DFT results

Crystal	Symmetry	Theory	Result	measured
B2 CdTm	-	PBE0	bulk modulus 64 GPa	-
tetragonal CsAuBr3 perovskite	I4/mmm	rVV10	lattice constant a 7.777 Å; lattice constant c 11.372 Å	a = 7.759, c = 11.308 Å (tetragonal distorted perovskite, powder X-ray diffraction)